First-principles data

Q: What does DFT-r2SCAN give for a neutral Ta vacancy (site 1 of 2) in Ta3Sn in P4/mmm (32-atom cell, Sn-rich)?
A: The formation enthalpy is 2.38 eV.

Q: What does DFT-PBEsol give for a neutral O vacancy (3-fold site) in LiAlSi2O6 in C222 (40-atom cell, from the pure elements)?
A: The formation enthalpy is 5.88 eV.

Q: What does DFT (LDA) give for a neutral Ga antisite on the Sb site (Ga<sub>Sb</sub>) (site 4 of 6) in Al<sub>4</sub>GaInSb<sub>6</sub> in Pm, no. 6 (48-atom supercell, referenced to the pure elements) (remark: doubtful: it includes the strain energy of another functional's geometry)?
A: The formation enthalpy is 1.83 eV.

Task: estimate the MACE-MPA-0 (machine-learned potential) result for a neutral Zn monovacancy (V<sub>Zn</sub>) in ZnPtSc in P31m, no. 157 (27-atom supercell, referenced to the pure elements).
Answer: formation enthalpy 1.37 eV

Task: estimate the DFT (LDA) result for neutral C in an interstitial position (C<sub>i</sub>) in BiCa in P4/mmm, no. 123 (32-atom simulation cell, Bi-rich chemical potentials) (remark: doubtful: it includes the strain energy of another functional's geometry).
Answer: formation enthalpy 3.05 eV

Task: estimate the DFT-r2SCAN result for a neutral native F interstitial (F<sub>i</sub>) in YCaNaF<sub>6</sub> in P3, no. 143 (27-atom supercell, referenced to the pure elements) (remark: doubtful: it includes the strain energy of another functional's geometry).
Answer: formation enthalpy 0.84 eV

Task: estimate the DFT-r2SCAN result for a neutral Ag antisite on the Y site (Ag<sub>Y</sub>) (next to 5 Ag and 3 Ga) in GaAg<sub>3</sub>Y<sub>4</sub> in R-3m, no. 166 (32-atom supercell, referenced to the pure elements).
Answer: formation enthalpy 1.24 eV

Q: What does DFT-HSE06 give for a neutral Ir vacancy (site 1 of 2) in Ir2Ni in Pnma (24-atom cell, Ir-rich) (remark: doubtful: it includes the strain energy of another functional's geometry)?
A: The formation enthalpy is 1.78 eV.